DFT results

dried a-SiO2 with strained, exposed Si atoms and 1.4 free OH groups per nm², Ta atom (in C8H24N4Ta; bonded to 4 N, and to O of the surface) of reacted Ta(NMe2)5 (split into C8H24N4Ta (on O) and C2H6N (on Si)), coverage = 0.69/nm2; HSE06 ΔSCF on r2SCAN+rVV10 geometries (remark: not checked against measurements; one small patch, and a learned potential made the glass; the surface is metastable, as it has a lower form; other products may be lower; less sure for a transition metal in a compound); core-level Ta 4f7/2 binding-energy shift (relative to Ta bonded to 5 N in gaseous Ta(NMe2)5): 0.83 eV